DFT results

bixbyite Y2O3, complex formed by a nitrogen-on-oxygen substitution and a calcium-on-yttrium substitution (N_O–Ca_Y), charge +2, spin 1, on the Y site with 6 O at a mean 2.28 Å, about C1 symmetry, nucleus: Y with 6 O at 2.16 to 2.63 Å, 3.4 Å from the atom with the most spin / r2SCAN on HSE06 geometries (remark: the isotropic part lacks core polarization) / isotropic part of the ⁸⁹Y hyperfine tensor: -2.78 MHz / anisotropic ⁸⁹Y hyperfine parameter b (A∥ = a + 2b): -0.66 MHz